1. Ti3Al5 (P4/mmm): r2SCAN (remark: the magnetic order is undecided) magnetization M 0.00 μB/atom
2. HfZr23N12 (Pmm2): r2SCAN magnetization M 0.00 μB/atom
3. orthorhombic antiperovskite Ba3GeO: r2SCAN+rVV10 magnetization M 0.00 μB/atom
4. Ag16PtSn7Te16Se8 (Pm): r2SCAN+rVV10 magnetization M 0.00 μB/atom